gaseous NbO, name: niobium monoxide / binary-encounter-Bethe (BEB) theory on G0W0 levels//ωB97X-D3(BJ) (remark: not checked against measurements) / Maxwellian electron-impact ionization rate coefficient at T$_e$ = 2 eV 1.1e-15 m³/s / Maxwellian electron-impact ionization rate coefficient at T$_e$ = 3 eV 5.3e-15 m³/s / Maxwellian electron-impact ionization rate coefficient at T$_e$ = 5 eV 2.2e-14 m³/s / Maxwellian electron-impact ionization rate coefficient at T$_e$ = 10 eV 7.8e-14 m³/s
gaseous MgCp(OtBu), name: (tert-butoxo)(cyclopentadienyl)magnesium / binary-encounter-Bethe (BEB) theory on G0W0 levels//ωB97X-D3(BJ) (remark: not checked against measurements) / Maxwellian electron-impact ionization rate coefficient at T$_e$ = 2 eV 8.9e-16 m³/s / Maxwellian electron-impact ionization rate coefficient at T$_e$ = 3 eV 6.5e-15 m³/s / Maxwellian electron-impact ionization rate coefficient at T$_e$ = 5 eV 4e-14 m³/s / Maxwellian electron-impact ionization rate coefficient at T$_e$ = 10 eV 2e-13 m³/s
gaseous Sn(OtBu), name: (tert-butoxo)tin / binary-encounter-Bethe (BEB) theory on G0W0 levels//ωB97X-D3(BJ) (remark: not checked against measurements) / Maxwellian electron-impact ionization rate coefficient at T$_e$ = 2 eV 1.4e-15 m³/s / Maxwellian electron-impact ionization rate coefficient at T$_e$ = 3 eV 6.9e-15 m³/s / Maxwellian electron-impact ionization rate coefficient at T$_e$ = 5 eV 3.3e-14 m³/s / Maxwellian electron-impact ionization rate coefficient at T$_e$ = 10 eV 1.4e-13 m³/s
gaseous MnO(OH)2, name: dihydroxooxomanganese / binary-encounter-Bethe (BEB) theory on Hartree-Fock orbitals with an ωB97M-V threshold (remark: not checked against measurements; its ionization threshold is unsure) / Maxwellian electron-impact ionization rate coefficient at T$_e$ = 2 eV 7.3e-17 m³/s / Maxwellian electron-impact ionization rate coefficient at T$_e$ = 3 eV 7.7e-16 m³/s / Maxwellian electron-impact ionization rate coefficient at T$_e$ = 5 eV 6.3e-15 m³/s
gaseous MgCl(OSiMe3), name: chloro(trimethylsiloxo)magnesium / binary-encounter-Bethe (BEB) theory on G0W0 levels//ωB97X-D3(BJ) (remark: not checked against measurements) / Maxwellian electron-impact ionization rate coefficient at T$_e$ = 2 eV 4.3e-16 m³/s / Maxwellian electron-impact ionization rate coefficient at T$_e$ = 3 eV 4e-15 m³/s / Maxwellian electron-impact ionization rate coefficient at T$_e$ = 5 eV 2.8e-14 m³/s / Maxwellian electron-impact ionization rate coefficient at T$_e$ = 10 eV 1.5e-13 m³/s
gaseous TeH(OMe), name: hydrido(methoxo)tellurium / binary-encounter-Bethe (BEB) theory on G0W0 levels//ωB97X-D3(BJ) (remark: not checked against measurements) / Maxwellian electron-impact ionization rate coefficient at T$_e$ = 2 eV 5.7e-16 m³/s / Maxwellian electron-impact ionization rate coefficient at T$_e$ = 3 eV 3.6e-15 m³/s / Maxwellian electron-impact ionization rate coefficient at T$_e$ = 5 eV 1.9e-14 m³/s / Maxwellian electron-impact ionization rate coefficient at T$_e$ = 10 eV 8.4e-14 m³/s
gaseous NiCl2(AsH3), name: (arsine)dichloronickel / binary-encounter-Bethe (BEB) theory on G0W0 levels//ωB97X-D3(BJ) (remark: not checked against measurements) / Maxwellian electron-impact ionization rate coefficient at T$_e$ = 2 eV 3.3e-16 m³/s / Maxwellian electron-impact ionization rate coefficient at T$_e$ = 3 eV 2.9e-15 m³/s / Maxwellian electron-impact ionization rate coefficient at T$_e$ = 5 eV 1.9e-14 m³/s / Maxwellian electron-impact ionization rate coefficient at T$_e$ = 10 eV 1e-13 m³/s
gaseous SeH(NiPr2), name: (diisopropylamido)hydridoselenium / binary-encounter-Bethe (BEB) theory on Hartree-Fock orbitals with an ωB97M-V threshold (remark: not checked against measurements) / Maxwellian electron-impact ionization rate coefficient at T$_e$ = 2 eV 7.4e-16 m³/s / Maxwellian electron-impact ionization rate coefficient at T$_e$ = 3 eV 5.1e-15 m³/s / Maxwellian electron-impact ionization rate coefficient at T$_e$ = 5 eV 3.1e-14 m³/s / Maxwellian electron-impact ionization rate coefficient at T$_e$ = 10 eV 1.6e-13 m³/s
gaseous ZnMe(NHMe), name: methyl(methylamido)zinc / binary-encounter-Bethe (BEB) theory on G0W0 levels//ωB97X-D3(BJ) (remark: not checked against measurements) / Maxwellian electron-impact ionization rate coefficient at T$_e$ = 2 eV 4.4e-16 m³/s / Maxwellian electron-impact ionization rate coefficient at T$_e$ = 3 eV 2.9e-15 m³/s / Maxwellian electron-impact ionization rate coefficient at T$_e$ = 5 eV 1.7e-14 m³/s / Maxwellian electron-impact ionization rate coefficient at T$_e$ = 10 eV 8.3e-14 m³/s
gaseous SiMeEt, name: ethyl(methyl)silicon / binary-encounter-Bethe (BEB) theory on G0W0 levels//ωB97X-D3(BJ) (remark: not checked against measurements) / Maxwellian electron-impact ionization rate coefficient at T$_e$ = 2 eV 6.6e-16 m³/s / Maxwellian electron-impact ionization rate coefficient at T$_e$ = 3 eV 4.2e-15 m³/s / Maxwellian electron-impact ionization rate coefficient at T$_e$ = 5 eV 2.3e-14 m³/s / Maxwellian electron-impact ionization rate coefficient at T$_e$ = 10 eV 1.1e-13 m³/s
gaseous ZrCpMe, name: (cyclopentadienyl)(methyl)zirconium / binary-encounter-Bethe (BEB) theory on G0W0 levels//ωB97X-D3(BJ) (remark: not checked against measurements) / Maxwellian electron-impact ionization rate coefficient at T$_e$ = 2 eV 2.6e-15 m³/s / Maxwellian electron-impact ionization rate coefficient at T$_e$ = 3 eV 1.2e-14 m³/s / Maxwellian electron-impact ionization rate coefficient at T$_e$ = 5 eV 5.1e-14 m³/s / Maxwellian electron-impact ionization rate coefficient at T$_e$ = 10 eV 2e-13 m³/s
gaseous TaOF2, name: difluorooxotantalum / binary-encounter-Bethe (BEB) theory on G0W0 levels//ωB97X-D3(BJ) (remark: not checked against measurements) / Maxwellian electron-impact ionization rate coefficient at T$_e$ = 2 eV 1.4e-16 m³/s / Maxwellian electron-impact ionization rate coefficient at T$_e$ = 3 eV 1.2e-15 m³/s / Maxwellian electron-impact ionization rate coefficient at T$_e$ = 5 eV 8.2e-15 m³/s / Maxwellian electron-impact ionization rate coefficient at T$_e$ = 10 eV 4.7e-14 m³/s
gaseous ZnH(tBu), name: (tert-butyl)hydridozinc / binary-encounter-Bethe (BEB) theory on G0W0 levels//ωB97X-D3(BJ) (remark: not checked against measurements) / Maxwellian electron-impact ionization rate coefficient at T$_e$ = 2 eV 4.2e-16 m³/s / Maxwellian electron-impact ionization rate coefficient at T$_e$ = 3 eV 3.2e-15 m³/s / Maxwellian electron-impact ionization rate coefficient at T$_e$ = 5 eV 2.1e-14 m³/s / Maxwellian electron-impact ionization rate coefficient at T$_e$ = 10 eV 1.1e-13 m³/s
gaseous Zr(NH2)2, name: diamidozirconium / binary-encounter-Bethe (BEB) theory on Hartree-Fock orbitals with an ωB97M-V threshold (remark: not checked against measurements; its ionization threshold is unsure; a ground state's spin is unsure; spin-contaminated) / Maxwellian electron-impact ionization rate coefficient at T$_e$ = 2 eV 2.3e-15 m³/s / Maxwellian electron-impact ionization rate coefficient at T$_e$ = 3 eV 9e-15 m³/s
gaseous Ru(CO)4(OH2), name: aquatetracarbonylruthenium / binary-encounter-Bethe (BEB) theory on G0W0 levels//ωB97X-D3(BJ) (remark: not checked against measurements) / Maxwellian electron-impact ionization rate coefficient at T$_e$ = 2 eV 9.1e-16 m³/s / Maxwellian electron-impact ionization rate coefficient at T$_e$ = 3 eV 5.3e-15 m³/s / Maxwellian electron-impact ionization rate coefficient at T$_e$ = 5 eV 2.8e-14 m³/s / Maxwellian electron-impact ionization rate coefficient at T$_e$ = 10 eV 1.4e-13 m³/s
gaseous PMe2(NiPr2), name: (diisopropylamino)dimethylphosphine / binary-encounter-Bethe (BEB) theory on G0W0 levels//ωB97X-D3(BJ) (remark: not checked against measurements) / Maxwellian electron-impact ionization rate coefficient at T$_e$ = 2 eV 1e-15 m³/s / Maxwellian electron-impact ionization rate coefficient at T$_e$ = 3 eV 7.2e-15 m³/s / Maxwellian electron-impact ionization rate coefficient at T$_e$ = 5 eV 4.4e-14 m³/s / Maxwellian electron-impact ionization rate coefficient at T$_e$ = 10 eV 2.2e-13 m³/s
gaseous Si(OH)2(OEt)2, name: diethoxydihydroxysilane / binary-encounter-Bethe (BEB) theory on G0W0 levels//ωB97X-D3(BJ) (remark: not checked against measurements) / Maxwellian electron-impact ionization rate coefficient at T$_e$ = 2 eV 2.6e-16 m³/s / Maxwellian electron-impact ionization rate coefficient at T$_e$ = 3 eV 2.7e-15 m³/s / Maxwellian electron-impact ionization rate coefficient at T$_e$ = 5 eV 2.2e-14 m³/s / Maxwellian electron-impact ionization rate coefficient at T$_e$ = 10 eV 1.3e-13 m³/s
gaseous InBrI, name: bromoiodoindium / binary-encounter-Bethe (BEB) theory on G0W0 levels//ωB97X-D3(BJ) (remark: not checked against measurements) / Maxwellian electron-impact ionization rate coefficient at T$_e$ = 2 eV 7.9e-16 m³/s / Maxwellian electron-impact ionization rate coefficient at T$_e$ = 3 eV 5.5e-15 m³/s / Maxwellian electron-impact ionization rate coefficient at T$_e$ = 5 eV 3e-14 m³/s / Maxwellian electron-impact ionization rate coefficient at T$_e$ = 10 eV 1.3e-13 m³/s
gaseous Ga(OEt)3, name: triethoxogallium / binary-encounter-Bethe (BEB) theory on G0W0 levels//ωB97X-D3(BJ) (remark: not checked against measurements) / Maxwellian electron-impact ionization rate coefficient at T$_e$ = 2 eV 4.2e-16 m³/s / Maxwellian electron-impact ionization rate coefficient at T$_e$ = 3 eV 3.9e-15 m³/s / Maxwellian electron-impact ionization rate coefficient at T$_e$ = 5 eV 2.8e-14 m³/s / Maxwellian electron-impact ionization rate coefficient at T$_e$ = 10 eV 1.6e-13 m³/s
gaseous GeCl3(OSiH3), name: trichloro(siloxy)germane / binary-encounter-Bethe (BEB) theory on Hartree-Fock orbitals with an ωB97M-V threshold (remark: not checked against measurements) / Maxwellian electron-impact ionization rate coefficient at T$_e$ = 2 eV 1.7e-16 m³/s
gaseous CoCp(C2Me2)(CO), name: (2-butyne)(carbonyl)(cyclopentadienyl)cobalt / binary-encounter-Bethe (BEB) theory on G0W0 levels//ωB97X-D3(BJ) (remark: not checked against measurements) / Maxwellian electron-impact ionization rate coefficient at T$_e$ = 2 eV 1.4e-15 m³/s / Maxwellian electron-impact ionization rate coefficient at T$_e$ = 3 eV 8.2e-15 m³/s / Maxwellian electron-impact ionization rate coefficient at T$_e$ = 5 eV 4.4e-14 m³/s / Maxwellian electron-impact ionization rate coefficient at T$_e$ = 10 eV 2.1e-13 m³/s
gaseous SnH(NMe2)2, name: bis(dimethylamido)hydridotin / binary-encounter-Bethe (BEB) theory on G0W0 levels//ωB97X-D3(BJ) (remark: not checked against measurements) / Maxwellian electron-impact ionization rate coefficient at T$_e$ = 2 eV 1.2e-15 m³/s / Maxwellian electron-impact ionization rate coefficient at T$_e$ = 3 eV 7.1e-15 m³/s / Maxwellian electron-impact ionization rate coefficient at T$_e$ = 5 eV 3.8e-14 m³/s / Maxwellian electron-impact ionization rate coefficient at T$_e$ = 10 eV 1.7e-13 m³/s
gaseous SiFCl, name: chlorofluorosilylene / binary-encounter-Bethe (BEB) theory on G0W0 levels//ωB97X-D3(BJ) (remark: not checked against measurements) / Maxwellian electron-impact ionization rate coefficient at T$_e$ = 2 eV 1.5e-16 m³/s / Maxwellian electron-impact ionization rate coefficient at T$_e$ = 3 eV 1.3e-15 m³/s / Maxwellian electron-impact ionization rate coefficient at T$_e$ = 5 eV 9.3e-15 m³/s / Maxwellian electron-impact ionization rate coefficient at T$_e$ = 10 eV 5e-14 m³/s
gaseous MoCl(CO)3, name: tricarbonylchloromolybdenum / binary-encounter-Bethe (BEB) theory on G0W0 levels//ωB97X-D3(BJ) (remark: not checked against measurements) / Maxwellian electron-impact ionization rate coefficient at T$_e$ = 2 eV 5.7e-16 m³/s / Maxwellian electron-impact ionization rate coefficient at T$_e$ = 3 eV 4e-15 m³/s / Maxwellian electron-impact ionization rate coefficient at T$_e$ = 5 eV 2.4e-14 m³/s / Maxwellian electron-impact ionization rate coefficient at T$_e$ = 10 eV 1.2e-13 m³/s